Calculated properties

compound	symmetry	theory	E<sub>f</sub> [eV per atom]
La<sub>3</sub>Rh<sub>2</sub>Si<sub>3</sub>	Cmcm	r2SCAN meta-GGA	-0.90
Li<sub>2</sub>FePdO<sub>4</sub>	P2/m	r2SCAN meta-GGA	-1.46
YNi<sub>12</sub>	I4/mmm	r2SCAN meta-GGA	-0.09
KNaS	P-43m	r2SCAN+rVV10	-1.23
MgFeP	P-62m	r2SCAN meta-GGA	-0.42
AgCrS2	Fd-3m	r2SCAN+rVV10	-0.67
Sc<sub>2</sub>Pt<sub>3</sub>Zn	P4/mmm	r2SCAN meta-GGA	-1.12
Cs<sub>3</sub>As<sub>7</sub>	R3	r2SCAN+rVV10	-0.43
CaB<sub>2</sub>O<sub>3</sub>F<sub>2</sub>	P31m	GGA-PBE	-2.88
NaBiV<sub>2</sub>O<sub>6</sub>	I4mm	GGA-PBEsol	-2.05
RbMo2F6	I-4m2, No. 119	r2SCAN+U	-2.64
Rb<sub>4</sub>Pb<sub>9</sub>	I4mm	r2SCAN meta-GGA	-0.28
Rb<sub>2</sub>Mo<sub>3</sub>Se<sub>7</sub>	P321	r2SCAN meta-GGA	-0.84
Ba<sub>3</sub>Pb<sub>2</sub>Al<sub>2</sub>O<sub>10</sub>	P-3m1	r2SCAN meta-GGA	-2.37
CaLuIr<sub>3</sub>Si	R-3m	r2SCAN meta-GGA	-0.87
Tl<sub>2</sub>NiCoCl<sub>6</sub>	Pmc2<sub>1</sub>	r2SCAN+U+rVV10	-1.10